According to transition-state theory on rev-vdW-DF2//r²SCAN+rVV10, the reaction O-[C3H9Si]* + MoCl5 → O-MoCl4* + [C3H9Si]Cl at a full inhibitor layer of (dimethylamino)trimethylsilane (bound by SiMe3(NMe2) + H* → SiC3H9* + C2H7N; 3.1 per nm²), less one molecule per cell, on OH-terminated monoclinic HfO2(-111) (2.3 terminal and 2.3 bridging OH nm⁻²) (A = 1.31 nm², P = 10 Pa) (remark: not checked against measurements; other bonds change too; the reference layer relaxed to a lower form; with estimated vibrations) has a base-10 logarithm of the per-site net rate in s⁻¹ at 250 °C, assuming no competing reactions of -0.9, a base-10 logarithm of the per-site net rate in s⁻¹ at 400 °C, assuming no competing reactions of -1.2 and a base-10 logarithm of the per-site net rate in s⁻¹ at 550 °C, assuming no competing reactions of -1.3.